1. adlayer of atomic Al on Al-terminated γ-TiAl(110), slab cell with a surface area of 1.37 nm²: rev-vdW-DF2 (remark: lies above a mixture of thinner and denser layers in rev-vdW-DF2) φ (coverage 2.2 nm⁻²) 4.37 eV, q_Bader per adsorbate (average, 2.2 nm⁻²) -0.14 e, φ (coverage 4.4 nm⁻²) 4.51 eV, q_Bader per adsorbate (average, 4.4 nm⁻²) -0.09 e, φ (coverage 6.6 nm⁻²) 4.58 eV, q_Bader per adsorbate (average, 6.6 nm⁻²) -0.06 e
2. adlayer of Cp on Mo(321), slab cell with a surface area of 1.67 nm²: rev-vdW-DF2 (remark: a forced packing, past saturation) φ (coverage 4.8 nm⁻²) 3.73 eV, q_Bader per adsorbate (average, 4.8 nm⁻²) -0.84 e, φ (coverage 5.4 nm⁻²) 4.08 eV, q_Bader per adsorbate (average, 5.4 nm⁻²) -0.74 e
3. TiSi (space group Pnma, #62), freestanding 1.3 nm (100) film, 16 atomic layers thick, Ti surface and Si subsurface layers on each side, 0.86 Å apart before relaxation: RPBE on rescaled r2SCAN geometries (remark: this method missed its lab check on elements' work functions) work function 2.81 eV
4. initially clean Pt(111) after adsorption of 1.2 I atoms per nm², 0.80 nm² slab cell: rev-vdW-DF2//r2SCAN+rVV10 (remark: r2SCAN+rVV10 missed its lab check on level shifts; r2SCAN+rVV10's magnetism here may be an artefact) work function 5.24 eV, work-function difference, modified minus unmodified surface -0.69 eV
5. pseudomorphic Ir film on Ru(0001), 1 ML: r2SCAN+rVV10 work function 5.54 eV, shortest distance between the first layer and substrate Ru atoms 2.64 Å, Bader charge per atom in the first layer -0.18 e, layer-resolved Hirshfeld spin moment per atom of the top layer, absolute value 0.00 μB, surface d-band center vs. EF, top layer -2.36 eV
6. RuAl (space group Pm-3m), free-standing 1.04 nm thick (100) film, 7 atomic layers, both faces Al-terminated, with 5.6 O atoms/nm² adsorbed in an ordered layer on the top face: r2SCAN meta-GGA (remark: this method missed its lab check on elements' work functions) work function Φ averaged over both faces 3.89 eV
7. single-atom Hf on a free-standing graphene monolayer with a C divacancy, adsorption configuration, supercell of 70 atoms excluding the adatom: r2SCAN+rVV10 work function on the side with the atom 3.65 eV
8. CuAl2 (space group I4/mcm, #140), freestanding 1.7 nm (100) film, 17-atomic-layer slab with two Al-terminated surfaces, each cleaved 1.09 Å above the underlying Al layer: PBEsol on rescaled r2SCAN geometries (remark: this method missed its lab check on elements' work functions) work function 4.43 eV
9. initially bare Ir(111), after adsorbing 5.2 N per nm², 0.76 nm² cell: r2SCAN+rVV10 (remark: this method missed its lab check on level shifts) work function 6.04 eV, work-function difference, modified minus unmodified surface 0.39 eV
10. bare Ru(0001) surface, full inhibitor layer of 1-octanethiol (bound by OctSH → C8H17S* + ½ H2), A = 1.57 nm², θ = 5.7 molecules nm⁻²: r2SCAN+rVV10 work function 2.70 eV
11. PtAl (space group P213), free-standing 0.84 nm thick (111) film, 12 atomic layers, unlike faces with the top one Pt-terminated and cut 0.87 Å above the next Al layer: RPBE on rescaled r2SCAN geometries (remark: this method missed its lab check on elements' work functions) work function Φ averaged over both faces 4.53 eV
12. adlayer of Cp on Si-terminated tetragonal MoSi2(112), slab cell with a surface area of 1.24 nm²: rev-vdW-DF2 φ (coverage 3.2 nm⁻²) 4.54 eV, q_Bader per adsorbate (average, 3.2 nm⁻²) -0.60 e, φ (coverage 4.0 nm⁻²) 4.58 eV, q_Bader per adsorbate (average, 4.0 nm⁻²) -0.61 e, φ (coverage 4.8 nm⁻²) 4.44 eV, q_Bader per adsorbate (average, 4.8 nm⁻²) -0.61 e
13. ZrN (space group Fm-3m), free-standing 0.81 nm diameter [110] nanowire, 14 atoms per repeat, as Zr7N7: RPBE on rescaled r2SCAN geometries (remark: this method missed its lab check on elements' work functions) work function 3.34 eV
14. adlayer of IrCp on Al/Ir-terminated IrAl(110), slab cell with a surface area of 1.02 nm²: rev-vdW-DF2 φ (coverage 3.9 nm⁻²) 3.59 eV, q_Bader per adsorbate (average, 3.9 nm⁻²) -0.58 e
15. one Hf atom on a free-standing trigonal-prismatic (1H) TaS2 monolayer missing one S atom from its upper face, as adsorbed, incident from above, supercell with 47 atoms in the sheet: rev-vdW-DF2 work function on the side with the atom 5.30 eV
16. CH3O overlayer on the Si-terminated (011) face of IrSi (b < a < c axis setting), slab cell with a surface area of 1.57 nm²: rev-vdW-DF2 φ (coverage 5.1 nm⁻²) 4.55 eV, q_Bader per adsorbate (average, 5.1 nm⁻²) -0.79 e
17. Co (space group P63/mmc, #194), isolated [0001] wire in vacuum, 1.05 nm in diameter,, 33 atoms in one repeat length: GGA-PBEsol (remark: this method missed its lab check on elements' work functions) work function 4.49 eV
18. Rh (space group Fm-3m, #225), freestanding 0.66 nm (111) film, slab of 3 atomic layers, ordered N adlayer (8 atoms/nm²) on the top surface: r2SCAN meta-GGA (remark: this method missed its lab check on elements' work functions; magnetic here, unlike the bulk, perhaps spuriously; the adsorbed layer is unstable against desorbing as molecules) work function Φ averaged over both faces 5.58 eV
19. Os (space group P63/mmc), free-standing 1.78 nm thick (11-20) film, 13 atomic layers: RPBE on rescaled r2SCAN geometries (remark: this method missed its lab check on elements' work functions; the relaxation wasn't fully converged) work function 4.62 eV
20. CoSi2 (space group Fm-3m), free-standing 1.32 nm diameter [110] nanowire, 41 atoms per repeat, as Co14Si27: r2SCAN meta-GGA (remark: this method missed its lab check on elements' work functions; magnetic here, unlike the bulk, perhaps spuriously) work function 4.68 eV
21. Si-terminated NiSi2(111) with an adlayer of CHC, slab cell with a surface area of 1.15 nm²: rev-vdW-DF2 (remark: the surface itself rearranges) φ (coverage 13.0 nm⁻²) 3.42 eV, q_Bader per adsorbate (average, 13.0 nm⁻²) -1.39 e
22. Sb single atom on defective free-standing 1H-TaS2 monolayer with one missing Ta atom, adsorption configuration, supercell of 47 atoms excluding the adatom: rev-vdW-DF2 work function on the side with the atom 5.64 eV
23. TiSi2 (space group Fddd, #70), freestanding 1.7 nm (001) film, a < b < c setting, 8 atomic planes: PBEsol on rescaled r2SCAN geometries (remark: this method missed its lab check on elements' work functions) work function 3.65 eV
24. pseudomorphic Pt on Ir(111), 1 monolayer: r2SCAN+rVV10 work function 5.68 eV, shortest distance between the first layer and substrate Ir atoms 2.78 Å, Bader charge per atom in the first layer -0.10 e, layer-resolved Hirshfeld spin moment per atom of the top layer, absolute value 0.00 μB, surface d-band center vs. EF, top layer -2.75 eV
25. layer of I adatoms on the (111) surface of NiSi with mixed Ni-Si termination, slab cell with a surface area of 1.16 nm²: rev-vdW-DF2 (remark: at best metastable in rev-vdW-DF2) φ (coverage 8.6 nm⁻²) 4.91 eV, q_Bader per adsorbate (average, 8.6 nm⁻²) -0.27 e
26. adlayer of TiCp on Al-terminated Al3Ti(110), slab cell with a surface area of 1.87 nm²: rev-vdW-DF2 (remark: at best metastable in rev-vdW-DF2; a forced packing, past saturation) φ (coverage 4.8 nm⁻²) 3.25 eV, q_Bader per adsorbate (average, 4.8 nm⁻²) 0.19 e
27. OH adsorbed on Co/Si-terminated CoSi(100), slab cell with a surface area of 1.17 nm²: rev-vdW-DF2 (remark: the surface itself rearranges; at best metastable in rev-vdW-DF2; lies above a mixture of thinner and denser layers in rev-vdW-DF2) φ (coverage 10.2 nm⁻²) 4.38 eV, q_Bader per adsorbate (average, 10.2 nm⁻²) -0.73 e
28. initially clean Cu(110) after adsorption of 8.4 Br atoms per nm², 0.72 nm² slab cell: RPBE//r2SCAN+rVV10 (remark: r2SCAN+rVV10 missed its lab check on level shifts) work function 5.01 eV, work-function difference, modified minus unmodified surface 0.71 eV
29. Ta (space group Im-3m), free-standing 1.06 nm diameter [100] nanowire, 16 atoms per repeat: r2SCAN meta-GGA (remark: this method missed its lab check on elements' work functions; magnetic here, unlike the bulk, perhaps spuriously) work function 4.04 eV
30. an adlayer of CHC on Si-terminated NbSi2(10-12), 1.53 nm² cell: rev-vdW-DF2 φ (coverage 0.7 nm⁻²) 4.89 eV, q_Bader per adsorbate (average, 0.7 nm⁻²) -2.32 e, φ (coverage 2.6 nm⁻²) 4.57 eV, q_Bader per adsorbate (average, 2.6 nm⁻²) -2.17 e, φ (coverage 3.3 nm⁻²) 4.57 eV, q_Bader per adsorbate (average, 3.3 nm⁻²) -2.15 e
31. Br adlayer on the Si-terminated t-WSi2(112) surface, slab cell with a surface area of 1.24 nm²: rev-vdW-DF2 (remark: the surface itself rearranges) φ (coverage 5.6 nm⁻²) 5.41 eV, q_Bader per adsorbate (average, 5.6 nm⁻²) -0.60 e, φ (coverage 6.4 nm⁻²) 5.37 eV, q_Bader per adsorbate (average, 6.4 nm⁻²) -0.58 e, φ (coverage 8.0 nm⁻²) 5.35 eV, q_Bader per adsorbate (average, 8.0 nm⁻²) -0.57 e
32. pseudomorphic Hf film on Ti(0001), 3-monolayer film: r2SCAN+rVV10 (remark: the slab's magnetism may be an artefact) work function 4.66 eV, shortest distance between the first layer and substrate Ti atoms 3.04 Å, layer-resolved Hirshfeld spin moment per atom of the top layer, absolute value 0.48 μB, surface d-band center vs. EF, top layer 1.69 eV